We ran r²SCAN with hybrid band edges on the a-Al0.9Hf0.1O1.13N0.28–GaN interface (remark: a learned potential made the glass; this method failed a lab check: barrier for electrons) and found that its electron tunneling barrier is 1.95 eV.
When TiAl(101) grown on RuGa2(001), coincidence cell 2 is calculated with r²SCAN+rVV10, the smallest cross-interface atomic separation is 2.65 angstrom and the interfacial dipole energy is 0.107 eV.